Calculated properties

With r2SCAN+rVV10, we obtain for the reaction Si-O + CH3OH → Si-OCH3 + H-O of one molecule with one Si-O bond in HfSiO₄ with an amorphous structure (one typical site, d(Si–O) = 1.63 Å, ∠Si–O–Hf = 137°, attacked Si coordination 4 O, leaving O coordination 1 Si + 1 Hf) (remark: a learned potential made the glass; other bonds change too) a ZPE correction to the energy of the unreacted molecule next to the bond (relative to the free gas and bare glass) of 0.12 eV. Calculations on the reaction Si-H + H2S → Si-SH + H2 of one molecule with one Si-H bond in a-Si:H with 10 at.% H (H₁₂Si₁₀₈ model) (at a representative 1.49 Å bond whose attacked Si binds 1 H and 3 Si and whose leaving H binds 1 Si) with r2SCAN+rVV10 (remark: a learned potential made the glass; other bonds change too; some cells of the glass have a lower form) yield a ZPE correction to the energy of the unreacted molecule next to the bond (relative to the free gas and bare glass) of 0.08 eV and a transition-state ΔZPE with respect to the free molecule and the bare glass of 0.00 eV. With r2SCAN+rVV10, we obtain for the reaction Ta-O + HBr → Ta-Br + H-O of one molecule with one Ta-O bond in Ta₂O₅ with an amorphous structure (one bond chosen for a low-lying TS, d(Ta–O) = 2.01 Å, ∠Ta–O–Ta = 100° and 141° from this bond, 5 O on the attacked Ta, 3 Ta on the leaving O) (remark: a learned potential made the glass) a ZPE correction to the energy of the unreacted molecule next to the bond (relative to the free gas and bare glass) of 0.07 eV. With r2SCAN+rVV10, we obtain for the reaction Si-O + HBr → Si-Br + H-O of one molecule with one Si-O bond in amorphous organosilicate dielectric (SiCOH) averaging 0.33 methyl groups per silicon atom (simulated as Si₃₀C₁₀O₅₅H₃₀) (scissile bond of 1.65 Å chosen to give a low-energy transition structure, attacked Si center bearing 3 O and 1 C, departing O 2-fold coordinated by Si with a bond angle of 122°) (remark: the glass is a bond-switching model) a ZPE correction to the energy of the unreacted molecule next to the bond (relative to the free gas and bare glass) of 0.04 eV and a zero-point vibrational energy correction to the reaction energy (isolated molecule and bare glass as reactants) of 0.12 eV. With r2SCAN+rVV10, we obtain for the reaction Si-O + NH3 → Si-NH2 + H-O of one molecule with one Si-O bond in Hf₂Si₂O₅N₂ with an amorphous structure (reacting bond Si–O, d = 1.59 Å, one site picked for a low TS, attacked Si: 3 O, 1 N neighbours, leaving O: 1 Si, 1 Hf neighbours at 132° to the bond) (remark: a learned potential made the glass; other bonds change too) a ZPE correction to the energy of the unreacted molecule next to the bond (relative to the free gas and bare glass) of 0.13 eV and a zero-point vibrational energy correction to the reaction energy (isolated molecule and bare glass as reactants) of 0.12 eV. With r2SCAN+rVV10, we obtain for the reaction Si-Si + HCl → Si-Cl + H-Si of one molecule with one Si-Si bond in non-crystalline SiOₓ of composition x = 1.75 (Si₄₀O₇₀ cell) (one bond (d = 2.3 Å) picked for its low-lying product, attacked Si with 3 O and 1 Si neighbours, leaving Si with 3 O and 1 Si neighbours at 110°, 110°, 111° to the bond) (remark: the glass is a bond-switching model) a ZPE correction to the energy of the unreacted molecule next to the bond (relative to the free gas and bare glass) of 0.04 eV and a zero-point vibrational energy correction to the reaction energy (isolated molecule and bare glass as reactants) of 0.13 eV. With r2SCAN+rVV10, we obtain for the reaction Si-CH3 + CH3OH → Si-OCH3 + CH4 of one molecule with one Si-CH3 bond in organosilicate glass (SiCOH) with one methyl group to each Si (modelled as Si22C22O33H66) (at one 1.85 Å bond picked for a low product, with the attacked Si bonded to 3 O and 1 C, and the leaving C to 3 H and 1 Si at angles of 111°, 111° and 112° to the bond) (remark: the glass is a bond-switching model) a ZPE correction to the energy of the unreacted molecule next to the bond (relative to the free gas and bare glass) of 0.07 eV, a transition-state ΔZPE with respect to the free molecule and the bare glass of -0.07 eV and a ZPE correction to the reaction energy (relative to the free gas and the empty glass, by-product removed to the gas phase) of -0.01 eV. Calculations on the reaction Ge-Se + H2O → Ge-OH + H-Se of one molecule with one Ge-Se bond in amorphous GeSe2 (at one 2.39 Å bond picked as typical, with the attacked Ge bonded to 4 Se, and the leaving Se to 2 Ge at an angle of 78° to the bond) with r2SCAN+rVV10 (remark: a learned potential made the glass) yield a ZPE correction to the energy of the unreacted molecule next to the bond (relative to the free gas and bare glass) of 0.04 eV and a zero-point vibrational energy correction to the reaction energy (isolated molecule and bare glass as reactants) of 0.00 eV. Calculations on the reaction B-N + HCl → B-Cl + H-N of one molecule with one B-N bond in amorphous sp²-bonded BN (at one 1.45 Å bond picked for a low transition state, with the attacked B bonded to 3 N, and the leaving N to 3 B at angles of 112° and 115° to the bond) with r2SCAN+rVV10 (remark: the glass is a bond-switching model) yield a ZPE correction to the energy of the unreacted molecule next to the bond (relative to the free gas and bare glass) of 0.05 eV. Calculations on the reaction Zn-O + H2 → Zn-H + H-O of one molecule with one Zn-O bond in amorphous ZnSnO3 (at one 1.99 Å bond picked as typical, with the attacked Zn bonded to 4 O, and the leaving O to 4 Zn at angles of 90°, 109° and 113° to the bond) with r2SCAN+rVV10 (remark: a learned potential made the glass) yield a ZPE correction to the energy of the unreacted molecule next to the bond (relative to the free gas and bare glass) of 0.19 eV. With r2SCAN+rVV10, we obtain for the reaction Si-O + NH3 → Si-NH2 + H-O of one molecule with one Si-O bond in TiSi₂O₆ with an amorphous structure (attack on Si bonded to 4 O, cleaving one typical 1.61 Å bond to O that bridges 2 Si at 134°) (remark: a learned potential made the glass; other bonds change too; counted from a lower form of the glass) a ZPE correction to the energy of the unreacted molecule next to the bond (relative to the free gas and bare glass) of 0.15 eV. With r2SCAN+rVV10, we obtain for the reaction P=O + HCl → P(Cl)-OH of one molecule with one P=O bond in BPSG oxide with atomic ratios B/Si = 3/14 and P/Si = 2/14 (simulation cell Si₂₈B₆P₄O₇₅) (a 1.45-Å double bond chosen so that both the transition state and the product are low in energy, with 4 O on the attacked P and 1 P on the double-bonded O) (remark: the glass is a bond-switching model) a ZPE correction to the energy of the unreacted molecule next to the bond (relative to the free gas and bare glass) of 0.05 eV, a transition-state ΔZPE with respect to the free molecule and the bare glass of 0.10 eV and a zero-point vibrational energy correction to the reaction energy (isolated molecule and bare glass as reactants) of 0.15 eV. Calculations on the reaction P-O + H2S → P-SH + H-O of one molecule with one P-O bond in amorphous phosphosilicate with a 1:8 phosphorus-to-silicon atom ratio (represented by Si₃₂P₄O₇₄) (one selected 1.59 Å bond with a low TS and a low product, the attacked P bonded to 4 O, the leaving O bonded to 1 P and 1 Si at 136° to the bond) with r2SCAN+rVV10 (remark: the glass is a bond-switching model) yield a ZPE correction to the energy of the unreacted molecule next to the bond (relative to the free gas and bare glass) of 0.07 eV and a zero-point vibrational energy correction to the reaction energy (isolated molecule and bare glass as reactants) of 0.14 eV. With r2SCAN+rVV10, we obtain for the reaction Si-O + CH3OH → Si-OCH3 + H-O of one molecule with one Si-O bond in amorphous SiO₂ network averaging 1/6 OH group per Si atom (model stoichiometry Si₃₆O₇₅H₆) (attack on Si bonded to 4 O, cleaving one typical 1.61 Å bond to O that bridges 2 Si at 156°) (remark: the glass is a bond-switching model) a ZPE correction to the energy of the unreacted molecule next to the bond (relative to the free gas and bare glass) of 0.09 eV, a transition-state ΔZPE with respect to the free molecule and the bare glass of -0.03 eV and a zero-point vibrational energy correction to the reaction energy (isolated molecule and bare glass as reactants) of 0.07 eV. With r2SCAN+rVV10, we obtain for the reaction Si-O + H2S → Si-SH + H-O of one molecule with one Si-O bond in Si₂N₂O with an amorphous structure (for cleavage of one 1.63 Å bond chosen for its low transition- and final-state energies, with attack on Si bound to 3 O and 1 N, the leaving O bridging 2 Si at 120°) (remark: a learned potential made the glass) a ZPE correction to the energy of the unreacted molecule next to the bond (relative to the free gas and bare glass) of 0.09 eV. With r2SCAN+rVV10, we obtain for the reaction Mg-O + NH3 → Mg-NH2 + H-O of one molecule with one Mg-O bond in CaMgSi₂O₆ with an amorphous structure (reacting bond 1.97 Å, picked for a low product, attacked Mg CN(O) = 4, leaving O CN = 1 Si + 2 Mg, angles to the bond 112°/125°) (remark: a learned potential made the glass; other bonds change too) a ZPE correction to the energy of the unreacted molecule next to the bond (relative to the free gas and bare glass) of 0.15 eV.